DFT results

the reaction OC(O)C(O)CC(O)O* → OC(O)CC(O)CO* + O* on Cu(111) | rev-vdW-DF2 (remark: not checked against measurements) | reaction energy for separately adsorbed reactants and products 0.91 eV
the reaction Ru(acac)(CO)* → Ru(acac)* + CO* on Al-terminated RuAl(100), acac: acetylacetonate | rev-vdW-DF2 (remark: this method puts whole depositions too far uphill) | reaction energy for separately adsorbed reactants and products 1.50 eV